* BiBS3O12 (C2/c): hybrid DFT (HSE06) computed band gap 6.2 eV
* Cu₂MnSnSe₂S₂ (C2): hybrid DFT (HSE06) computed band gap 1.1 eV
* BaSrV4N8 (P-31m): hybrid DFT (HSE06) computed band gap 2.3 eV
* Sr₃YAl₈ (R3m): DFT (r2SCAN) computed band gap 0.0 eV
* NaSbO2 (C2/c): DFT (r2SCAN) computed band gap 1.8 eV
* Y₂IrZn (Amm2): DFT (r2SCAN) computed band gap 0.0 eV
* Nb₂NiPd₉ (P4/mmm): DFT (r2SCAN) computed band gap 0.0 eV
* Fe₂Rh₆Pt (C2/m): hybrid DFT (HSE06) computed band gap 0.0 eV